Simulation summary

With HSE06-D3(BJ)//r2SCAN+rVV10, we obtain for the etch step (*Si)2(*SiF)CF → the surface without it + CF2(g) (CF2 leaving, with its neighbour's F; C in place of the reacting Si atom) on fluorine-passivated Si(100)-2×1 surface with one fluorine atom on each dimer atom (1.18 nm² slab model) (remark: r2SCAN+rVV10 missed its lab check on barriers; for the first to leave a perfect terrace; the products lie above the transition state; the saddle covers only part of the step) an activation energy of 4.59 eV and an overall barrier height (greatest energy of any state above any preceding one, desorption steps included) of 6.28 eV.

Calculations on the etch step CH2F2(g) → CH2F (on 1 O) + F (on 1 Al) (CH2F2 breaking its C-F bond) on pristine (0001) facet of α-Al2O3 (1.37 nm² slab model) with HSE06-D3(BJ)//r2SCAN+rVV10 (remark: not checked against measurements) yield an intrinsic activation barrier (referenced to the adsorbed reactants) of 0.91 eV, a saddle-point energy relative to the separated-reactant asymptote of 0.06 eV and a back-reaction barrier of 2.07 eV.

Calculations on the reaction O-H* + O-Zr(NMe2)3* → (O)2Zr(NMe2)2* + HNMe2 (later ligand exchange; following O-H* + Zr(NMe2)4 → O-Zr(NMe2)3* + HNMe2; the grafted Zr is bonded to one O of the surface) on amorphous SiO2 with 4.1 OH groups per square nanometer (lateral cell area of 1.45 nm²) with HSE06-D3(BJ)//r2SCAN+rVV10 (remark: r2SCAN+rVV10 missed its lab check on barriers; may be largely strain; one patch of a glass that a learned potential made) yield an activation energy of 0.16 eV.

With rev-vdW-DF2//r2SCAN+rVV10, we obtain for the reaction Mo(NMe2)3* + H2 → MoH(NMe2)2* + HNMe2 on amorphous Si3N4 with 4.3 NH2 and 4.3 NH per nm², carrying the product of N-H* + Mo(NMe2)4 → N-Mo(NMe2)3* + HNMe2 (slab cell with a surface area of 1.16 nm²) (remark: not checked against measurements; its edge-sharing tetrahedra may be unusually reactive; one patch of a glass that a learned potential made; the reference surface relaxed to a lower form; the slab has a lower form) a ΔE‡ (from the adsorbed state) of 1.04 eV, a ΔE‡ relative to the separated reactants of 0.98 eV and a ΔE_rxn (separated reactants → separated products, surface annealed) of 0.87 eV.

Calculations on the reaction Ti-O + H2O → Ti-OH + H-O of one molecule with one Ti-O bond in SrTiO3 glass (local environment of one typical 1.83 Å bond: 5 O around the attacked Ti, 2 Ti and 2 Sr around the departing O, with angles of 90°, 94° and 129° to the bond at the latter) with rev-vdW-DF2 on r2SCAN+rVV10 geometries (remark: barely checked against measurements; a learned potential made the glass; other bonds change too; probably about 0.2 eV too low, to judge by coupled cluster on molecules; the search is unsure in glasses with a metal; includes the molecule's move from another atom, where it may react more easily; the attacked bond doesn't fully break) yield a barrier to reaction from the molecule's energetically most favourable state beside the bond of 0.91 eV.

With r2SCAN+rVV10, we obtain for the reaction SiCl2(g) + Cl* → SiCl3* (insertion in a surface bond) at a surface Ge atom next to Ge on Cl-covered Si(001)-2×1 (2.36 nm² cell) (remark: not checked against measurements) a transition-state energy relative to the adsorbed state of 0.19 eV, a ΔETS with reactants at infinite separation as reference of -0.13 eV, a reverse barrier height Eb,rev of 1.92 eV and an overall energy barrier (largest rise from any state to a later one) of 0.19 eV.

With optB88-vdW//r2SCAN+rVV10, we obtain for the reaction O-H* + Hf(OtBu)4 → O-Hf(OtBu)3* + tBuOH (Hf(OtBu)4 = tetrakis(tert-butoxo)hafnium) on amorphous HfO2 surface bearing 6.7 OH groups per nm² (slab cell with a surface area of 2.39 nm²) (remark: r2SCAN+rVV10 missed its lab check on barriers; one patch of a glass that a learned potential made) a ΔE‡ (from the adsorbed state) of 0.39 eV and a ΔE‡ relative to the separated reactants of -2.05 eV.

With rev-vdW-DF2//r2SCAN+rVV10, we obtain for the reaction In(CH3)3(g) + NH2* → NH(In(CH3)2)* + CH4(g) (exchange with a surface group; the two bonds swap partners) at a surface Ga atom on otherwise clean GaN(10-10) surface (co-adsorbed H on an adjacent N, slab supercell with 1.32 nm² surface area per side) (remark: not checked against measurements; a lower path may exist; other bonds change too) an activation barrier from the start of the path of 2.01 eV, a ΔETS with reactants at infinite separation as reference of 0.25 eV and an activation energy of the reverse reaction starting from the adsorbed products of 2.46 eV.

With optB88-vdW//r2SCAN+rVV10, we obtain for the reaction MoCl5 → MoCl4* + Cl* at a full inhibitor layer of 1-hexyne (bound by BuCCH → C6H9* + ½ H2; 5.4 per nm²), less one molecule per cell, on clean tungsten (110) surface (slab cell with a surface area of 1.48 nm²) (remark: not checked against measurements; an unconfirmed saddle; other bonds change too; the adsorbed precursor is ionized, so this holds only at about one per cell; the inhibitors move aside, over an unknown barrier; the top may be a constrained point on the way into the layer) a ΔE‡ (from the adsorbed state) of 0.62 eV.

Calculations on the reaction H(g) + Cl* → HCl(g) (abstraction by a radical) at a surface Si atom on Cl-covered Si0.75Ge0.25(001)-2×1, strained to the lattice of Si (−1.0%) (2.36 nm² cell) with r2SCAN+rVV10 (remark: this method missed its lab check on barriers; one random arrangement of the alloy) yield a transition-state energy relative to the adsorbed state of 0.25 eV, a ΔETS with reactants at infinite separation as reference of 0.18 eV, an activation energy of the reverse reaction starting from the adsorbed products of 0.81 eV and an overall kinetic barrier for reaction and desorption (largest cumulative climb between any state and a later one) of 0.26 eV.

With rev-vdW-DF2//r2SCAN+rVV10, we obtain for the etch step *RuCl + *Cl → RuCl2(g) (the Ru is an adatom, and takes Cl from the terrace) on Ru(0001) with 4.0 Cl/nm² on the terrace (A = 1.01 nm² per surface cell) (remark: not checked against measurements; a higher saddle may lie on the way) an activation energy of 0.48 eV.

Calculations on the reaction C6H11* + H2O → C6H12O + H* at a full inhibitor layer of 3-hexyne (bound by hexyne + H* → C6H11*; 2.8 per nm²) on Cu2O(100) with bridging OH at an areal density of 5.6/nm², standing in for copper's native oxide (slab cell with a surface area of 1.43 nm²) with rev-vdW-DF2//r2SCAN+rVV10 (remark: r2SCAN+rVV10 missed its lab check on layers' densities and losses; a higher saddle may lie on the way) yield a ΔE‡ (from the adsorbed state) of 2.01 eV and a ΔE‡ relative to the separated reactants of 1.53 eV.